Simulation summary

| Crystal | Case | Theory | Remark | Result |
|---|---|---|---|---|
| single V atom on freestanding 1H-MoS2 monolayer with two adjacent S column vacancies (four S atoms missing) | as adsorbed | r2SCAN+rVV10 | - | Bader effective charge of V, positive for electron loss 0.85 e; Hirshfeld moment on V 0.82 μ_B; total spin moment M_tot 1 μ_B; shortest V-S distance 2.39 angstrom; shortest V-Mo distance 2.40 angstrom |
| amorphous oxide with a metal composition of In:Ga:Zn = 3:1:2 | In atom (bonded to 6 O; 3.53 Å from the defect) at an O vacancy (charge +2; the missing O was bonded to 3 In and 1 Zn; nearest metals In at 2.4 Å, In at 2.5 Å, In at 2.6 Å, Zn at 2.8 Å and In at 3.5 Å) | r2SCAN | such values missed their lab check, which had only other elements; a learned potential made the glass | ¹¹⁵In NQCC (C_Q) 192 MHz; EFG tensor asymmetry 0.26 |
| gaseous Co(mmp)3 | mmp: 1-methoxy-2-methyl-2-propoxo | ωB97M-V//PBE0-D3(BJ) | a ground state's spin is unsure | ΔET–Q (E_triplet − E_quintet) 8.3 kJ/mol; energy of the broken-symmetry singlet relative to the quintet 22.6 kJ/mol |
| porous OSG (SiCOH) with CH3/Si = 2/3 (Si27C18O45H54 cell) | reaction Si-CH3 + H2 → Si-H + CH4 of one molecule with one Si-CH3 bond, on average for 3 bonds taken as representative | r2SCAN+rVV10 | this method missed its lab check on reaction energies; the glass is a bond-switching model | reaction energy (relative to the gas-phase molecule and pristine glass, by-product in the gas phase, negative if exothermic) -0.02 eV |
| wurtzite AlN alloyed with Sc at 16.7% of the cation sites | (0001)-oriented film at -2% biaxial strain, single Al40Sc8N48 special quasirandom structure | LDA | not checked against measurements | unit-cell edge length a 3.100 angstrom; c-axis lattice constant 5.043 angstrom |
| Si-C bond breaking in the Si(CH2SiH3)2(OH)-CH2SiH3 model cluster for SiC or SiCO (etchant: HF, solvent: water) | 3 extra explicit H2O, [etchant] = 1 M, dissociative mechanism | ωB97M-V/C-PCM//B3LYP-D4 | this method missed its lab check | maximum Gibbs energy rise from the reactants or any minimum to a later transition state at 25 °C 154.6 kJ/mol; log10 k (Eyring, per bond, k in s⁻¹, 25 °C, 1 M etchant) -14.3 |
| gas-phase ion-pair formation e⁻ + CoMe(CO)3 → Co(CO)3⁺ + CH3⁻ + e⁻ | - | PBE0-D3(BJ)//ωB97X-D3(BJ) | not checked against measurements; a ground state's spin is unsure | thermodynamic threshold energy at 0 K 8.85 eV |
| O at the coincidence boundary between Mo (110) and TiN (001) | one solute atom per 0.84 nm², with TiN strained -1.9% and -4.1% to fit a 12:10 surface-cell match at 26.2° rotation | PBEsol | not checked against measurements; an idealized interface, with no sites tried inside the TiN | minimum segregation energy over all sites, relative to an interstitial site in bulk Mo (negative if bound) -2.67 eV |
| P21/c Hf0.5Zr0.5O2 | fully relaxed, single Hf16Zr16O64 SQS | r2SCAN+rVV10 | - | monoclinic cell angle 99.2 degrees; crystal volume per cation-sublattice site 34.63 Å3 |
| an extra K atom in amorphous W2N | relaxed from the largest voids, mean over sites | r2SCAN | a learned potential made the glass | QTAIM charge of K at the saddle point of the hop with the smallest migration barrier 0.60 e; volume of the Bader basin of K at the easiest hop's saddle 13.7 Å3; magnetic moment of K at the easiest hop's saddle 0.0 μ_B; NN distance of K (saddle point, lowest-barrier hop) 2.31 angstrom |
| slab model of the orthorhombic Pca21 Hf0.5Zr0.5O2 (101) surface (free-standing, 8 cation layers) | Ps along c, interleaved Hf and Zr atomic layers, each surface carrying 3 H2O and the positive one donating 1 H⁺ to the negative one, counts per 37 Å² cell | PBEsol on r2SCAN+rVV10 geometries | not checked against measurements; some molecules are loosely bound and turn easily; sensitive to the arrangement of H | difference in vacuum energy level, positively poled face minus negatively poled face -0.44 eV |
| aqueous equilibrium [WO3(OH)]⁻ + H3PO4 + H2O ⇌ [WO2(HPO4)(OH)(H2O)2]⁻ | ligand, in any protonation state: phosphate | ωB97M-V/C-PCM//B3LYP-D4 with no outer waters | not checked against measurements, and ωB97M-V/SMD's mean absolute error on binding constants is 8.1 log units | log K at 25 °C 5.6 |